Within RPBE on rescaled r²SCAN geometries, a free-standing [111] NW (diameter 0.45 nm) of Al (space group Fm-3m, #225) (7 atoms per repeat, 300 K, current along the wire) (remark: not checked against measurements) is found to have a ballistic conductance of 2.00 G₀, a specific ballistic conductance Gb/A of 0.929 ×10¹⁵ S/m², a ballistic conductance per area normalized to the bulk value of 0.637 and a bulk-normalized conductivity (CRTA, same τ as bulk) of 0.550.
Within r²SCAN-D4/SMD//B3LYP-D4, the Y-O bond-breaking reaction in wet etching of Y silicate by aqueous HF (cluster model Y(OH)2(H2O)-OSi(OH)3) (3 further explicit waters, etchant at 1 mol/L, a path on which the metal first binds the new group) (remark: this method missed its lab check; includes the metal's uptake of water; the metal may hold too few waters; forms with a further bridge, which can be much lower, were left out) is found to have a ΔG(separated reactants → product complex) at 25 °C of -84.0 kJ mol⁻¹.